| Crystal | Symmetry | System | Method | Work function [eV] |
|---|---|---|---|---|
| Zr2NiAs2 | P63/mmc | (0001) surface, ending in Zr over As | r²SCAN | 4.0 |
| Bi$_{2}$In$_{2}$Te$_{5}$ | #164 | (10-11) slab, top layer Te, then Te, Bi, In and Te | r²SCAN+rVV10 | 5.0 |
| NiO$_{4}$Zn$_{2}$ | #74 | (101) slab, top layer a half-occupied layer of Zn, then Zn and 4 O | r²SCAN | 4.7 |
| full-Heusler GeMnRu$_{2}$ | - | (100) slab, top layer MnGe, then 2 Ru | r²SCAN | 3.3 |